crystal  symmetry  case  functional  remark  isotropic ³¹P hyperfine coupling constant [MHz]  anisotropic part of the ³¹P hyperfine tensor, (A∥ − a_iso)/2 [MHz]
cubic InP  #216  Pt incorporated on the In sublattice (Pt(In)), charge +1, spin 1, about Cs symmetry, nucleus: P with 1 Pt at 2.32 Å and 3 In at 2.61 to 2.64 Å, 2.32 Å from the atom with the most spin  PBEsol on HSE06 geometries  the ground state is unsure; rough, as it's sensitive to the k-mesh; the isotropic part lacks core polarization; in a test radical the isotropic part was over 25% off the all-electron value  17.7  -7.52
zinc-blende GaP  F-43m  Mn on Ga's site, charge 0, spin 2, about C3v symmetry, nucleus: P with 4 Ga at 2.35 to 2.36 Å, 5.95 Å from the atom with the most spin, mean of 6 alike  PBEsol on HSE06 geometries  the isotropic part lacks core polarization; in a test radical the isotropic part was over 25% off the all-electron value  7.47  0.92